Simulation summary

r2SCAN on HSE06 geometries run on m-HfO2, (In_Hf + Y_Hf) complex, charge -1, spin 1/2, about C1 symmetry, nucleus: O with 4 Hf at 2.14 to 2.26 Å, 2.69 Å from the atom with the most spin (remark: this charge is never the stable one; in a test radical the isotropic part was over 25% off the all-electron value) finished: isotropic ¹⁷O hyperfine coupling a = -5.43 MHz, axial ¹⁷O hyperfine coupling b (A∥ = a + 2b) = -5.73 MHz
PBEsol on HSE06 geometries run on alpha-Al2O3 in R-3c, Mo on Al's site, charge -1, spin 1, about C3 symmetry, nucleus: O with 4 Al at 1.85 to 1.98 Å, 3.8 Å from the atom with the most spin, mean of 3 alike finished: isotropic ¹⁷O hyperfine coupling a = -1.42 MHz, axial ¹⁷O hyperfine coupling b (A∥ = a + 2b) = -0.23 MHz, quadrupole coupling eQVzz/h of ¹⁷O = 2.22 MHz, net spin on the atom (in its Voronoi cell) = 0.001 electrons
DD-PBE0 on HSE06 geometries run on rutile SnO2, point defect Co_Sn, charge -1, spin 2, about D2h symmetry, nucleus: O with 1 Co at 2.01 Å and 2 Sn at 2.05 Å, 2.01 Å from the atom with the most spin, mean of 2 alike finished: isotropic ¹⁷O hyperfine coupling a = -18.4 MHz, axial ¹⁷O hyperfine coupling b (A∥ = a + 2b) = -3.33 MHz, quadrupole coupling eQVzz/h of ¹⁷O = 6.34 MHz, net spin on the atom (in its Voronoi cell) = 0.122 electrons
HSE06 run on baddeleyite (ZrO2), (Y_Zr + V_O) complex, charge 0, spin 1/2, on the O site with 3 Zr at a mean 2.09 Å, about C1 symmetry, nucleus: O with 4 Zr at 2.09 to 2.27 Å, 4.99 Å from the atom with the most spin finished: isotropic ¹⁷O hyperfine coupling a = -6.47 MHz, axial ¹⁷O hyperfine coupling b (A∥ = a + 2b) = -1.35 MHz, quadrupole coupling eQVzz/h of ¹⁷O = -0.72 MHz, field-gradient asymmetry η = 0.82, net spin on the atom (in its Voronoi cell) = 0.009 electrons, net s spin on the atom (in its PAW sphere) = 0.001 electrons
HSE06 run on ZrHfO4 in Pc, (Ta_Hf + Y_Hf) complex, polar orthorhombic phase, Hf and Zr in alternate (001) planes, charge +1, spin 1/2, about C1 symmetry, nucleus: O with 2 Hf at 2.06 to 2.11 Å and 1 Zr at 2.18 Å, 2.71 Å from the atom with the most spin (remark: a lower, rearranged state exists) finished: isotropic ¹⁷O hyperfine coupling a = -6.39 MHz, axial ¹⁷O hyperfine coupling b (A∥ = a + 2b) = -7.33 MHz, quadrupole coupling eQVzz/h of ¹⁷O = 0.93 MHz, field-gradient asymmetry η = 0.71, net spin on the atom (in its Voronoi cell) = 0.041 electrons, net s spin on the atom (in its PAW sphere) = 0.001 electrons
HSE06 run on cubic Y2O3 in Ia-3, (F_O + Zr_Y) complex, charge +1, spin 1/2, on the Y site with 6 O at a mean 2.28 Å, about C1 symmetry, nucleus: O with 1 Zr at 2.06 Å and 3 Y at 2.27 to 2.33 Å, 2.06 Å from the atom with the most spin finished: isotropic ¹⁷O hyperfine coupling a = -11.1 MHz, axial ¹⁷O hyperfine coupling b (A∥ = a + 2b) = -5.91 MHz, quadrupole coupling eQVzz/h of ¹⁷O = 1.14 MHz, field-gradient asymmetry η = 0.81, net spin on the atom (in its Voronoi cell) = 0.072 electrons, net s spin on the atom (in its PAW sphere) = 0.001 electrons
PBEsol on HSE06 geometries run on α-quartz GeO2 in P3121, (Hf_Ge + N_O) complex, charge +1, spin 1, about C1 symmetry, nucleus: O with 1 Ge at 1.73 Å and 1 Hf at 1.90 Å, 2.88 Å from the atom with the most spin finished: isotropic ¹⁷O hyperfine coupling a = -0.69 MHz, axial ¹⁷O hyperfine coupling b (A∥ = a + 2b) = -1.80 MHz, quadrupole coupling eQVzz/h of ¹⁷O = -4.55 MHz, net spin on the atom (in its Voronoi cell) = 0.022 electrons
DD-PBE0 on HSE06 geometries run on MgO, (F_O + Ga_Mg) complex, charge +1, spin 1/2, about C4v symmetry, nucleus: O with 5 Mg at 2.09 to 2.13 Å and 1 Ga at 2.15 Å, 2.15 Å from the atom with the most spin, mean of 4 alike (remark: this charge is never the stable one) finished: isotropic ¹⁷O hyperfine coupling a = -109 MHz, axial ¹⁷O hyperfine coupling b (A∥ = a + 2b) = -13.1 MHz, quadrupole coupling eQVzz/h of ¹⁷O = -1.46 MHz, net spin on the atom (in its Voronoi cell) = 0.087 electrons
r2SCAN on HSE06 geometries run on ZnO, (Na_Zn + S_O) complex, charge 0, spin 1/2, about C3v symmetry, nucleus: O with 3 Zn at 1.91 to 1.94 Å and 1 Na at 2.13 Å, 3.44 Å from the atom with the most spin, mean of 3 alike (remark: this charge is never the stable one; in a test radical the isotropic part was over 25% off the all-electron value) finished: isotropic ¹⁷O hyperfine coupling a = -7.03 MHz, axial ¹⁷O hyperfine coupling b (A∥ = a + 2b) = -8.23 MHz
HSE06 run on tetragonal TiSrO3, (Mg_Ti + V_O) complex, charge +1, spin 1/2, on the O site with 4 Sr and 2 Ti at a mean 2.49 Å, about C1 symmetry, nucleus: O with 2 Ti at 1.90 to 2.05 Å and 2 Sr at 2.62 to 2.68 Å, 2.85 Å from the atom with the most spin (remark: this charge is never the stable one; some of the distortion may be the host's own) finished: isotropic ¹⁷O hyperfine coupling a = -4.78 MHz, axial ¹⁷O hyperfine coupling b (A∥ = a + 2b) = -5.29 MHz, quadrupole coupling eQVzz/h of ¹⁷O = -1.37 MHz, field-gradient asymmetry η = 0.82, net spin on the atom (in its Voronoi cell) = 0.030 electrons, net s spin on the atom (in its PAW sphere) = 0.001 electrons
r2SCAN on HSE06 geometries run on alpha-quartz SiO2 in P3221, S on O's site next to interstitial H, charge 0, spin 1/2, about C1 symmetry, nucleus: O with 2 Si at 1.61 Å, 2.55 Å from the atom with the most spin (remark: this charge is never the stable one; in a test radical the isotropic part was over 25% off the all-electron value) finished: isotropic ¹⁷O hyperfine coupling a = -19.6 MHz, axial ¹⁷O hyperfine coupling b (A∥ = a + 2b) = -2.65 MHz
r2SCAN on HSE06 geometries run on zircon (ZrSiO4), (Y_Zr + V_O) complex, charge 0, spin 1/2, about Cs symmetry, nucleus: O with 1 Si at 1.63 Å and 2 Zr at 2.13 to 2.32 Å, 3.31 Å from the atom with the most spin, mean of 2 alike (remark: this charge is never the stable one; in a test radical the isotropic part was over 25% off the all-electron value) finished: isotropic ¹⁷O hyperfine coupling a = -4.22 MHz, axial ¹⁷O hyperfine coupling b (A∥ = a + 2b) = -1.85 MHz
r2SCAN on HSE06 geometries run on zircon-type HfSiO4, point defect Fe_Hf, charge -2, spin 2, about D2d symmetry, nucleus: O with 1 Si at 1.63 Å and 2 Hf at 2.08 to 2.32 Å, 4.56 Å from the atom with the most spin, mean of 4 alike (remark: in a test radical the isotropic part was over 25% off the all-electron value) finished: isotropic ¹⁷O hyperfine coupling a = -0.57 MHz, axial ¹⁷O hyperfine coupling b (A∥ = a + 2b) = -0.17 MHz
r2SCAN on HSE06 geometries run on β-Ga2O3 in C2/m, Fe on Ga's site next to Si on Ga's site, charge +1, spin 5/2, on the Ga site with 4 O at a mean 1.84 Å and the Ga site with 6 O at a mean 2.00 Å, about Cs symmetry, nucleus: O with 1 Si at 1.65 Å and 1 Fe at 2.10 Å, 2.1 Å from the atom with the most spin (remark: in a test radical the isotropic part was over 25% off the all-electron value) finished: isotropic ¹⁷O hyperfine coupling a = -11.0 MHz, axial ¹⁷O hyperfine coupling b (A∥ = a + 2b) = -2.54 MHz